Simulation summary

SrCdOS [P63mc] by HSE06 hybrid DFT → theoretical band gap 3.0 eV
rhombohedral RhAcSr₃O₆ [R3̄c] by HSE06 hybrid DFT → theoretical band gap 3.6 eV
ZnNi4O6 [Cmcm] by r2SCAN+U → theoretical band gap 0.0 eV
cubic WEuBaKO₆ [F4̄3m] by HSE06 hybrid DFT → theoretical band gap 3.4 eV
orthorhombic C₈H₄N₄O₂Pb [C222₁] by HSE06 hybrid DFT → theoretical band gap 4.6 eV
monoclinic WSr₃O₆ [C2/m] by HSE06 hybrid DFT → theoretical band gap 4.4 eV
tetragonal CuLaO₃ [P4/mbm] by HSE06 hybrid DFT → theoretical band gap 1.7 eV
tetragonal Ru₅Mg₂SiP₂ [P4/mbm] by r2SCAN meta-GGA → theoretical band gap 0.0 eV
α-TeO2 [P41212] by GW (G₀W₀@r2SCAN) → theoretical band gap 4.6 eV [measured: optical gap = 3.75 eV (α)]
CsKThF6 [P-31c] by r2SCAN meta-GGA → theoretical band gap 7.0 eV
rhombohedral SnPd₄Mg₂Ca [R3̄m] by r2SCAN meta-GGA → theoretical band gap 0.0 eV
Rb2CoPdCl6 [R-3m] by HSE06 hybrid DFT → theoretical band gap 1.7 eV
tetragonal Au₂Mg [I4/mmm] by HSE06 hybrid DFT → theoretical band gap 0.0 eV
triclinic C₁₄H₁₂N₂O₃S [P1̄] by HSE06 hybrid DFT → theoretical band gap 3.3 eV
monoclinic Pd₆Ba₂Sb [C2/m] by r2SCAN meta-GGA → theoretical band gap 0.0 eV
orthorhombic Y₂Si [Cmcm] by r2SCAN meta-GGA → theoretical band gap 0.0 eV
PbYF5 [C2/c] by r2SCAN meta-GGA → theoretical band gap 5.7 eV
rhombohedral Sm₃Pm₅N₈ [R3̄m] by r2SCAN meta-GGA (remark: 4f levels left out) → theoretical band gap 0.2 eV
orthorhombic Ag₂NaBr₄ [Imma] by HSE06 hybrid DFT → theoretical band gap 0.0 eV
argyrodite Cu₇PS₆ [P2₁3] by HSE06 hybrid DFT → theoretical band gap 1.9 eV
cubic Sc₂Sr₃Si₃O₁₂ [Ia3̄d] by HSE06 hybrid DFT → theoretical band gap 5.5 eV
triclinic C₁₈H₁₄ClP [P1̄] by HSE06 hybrid DFT → theoretical band gap 4.2 eV
monoclinic C₁₉H₁₃N₅O₂ [Cc] by HSE06 hybrid DFT → theoretical band gap 4.5 eV
tetragonal TiMg₃₀CuO₃₂ [P4/mmm] by r2SCAN+U → theoretical band gap 1.5 eV